When a polar o-phase (Pca21) Hf0.5Zr0.5O2 (111) film with 6 layers of metal ions and vacuum on both sides (polar axis c, Hf and Zr in alternate planes, with 1 × (OH⁻ added on the positive face and H⁺ added on the negative face), doped with 2 N for O and 1 O vacancy per 45 Å² cell, dopants in the outermost cation layer at the polarization's positive face) is calculated with one-shot HSE06 on r²SCAN+rVV10 orbitals and geometries (remark: not checked against measurements; includes a lasting rearrangement of the host), the nitrogen doping energy ΔE for film + NH3 → doped film + H2O is 1.886 eV per N.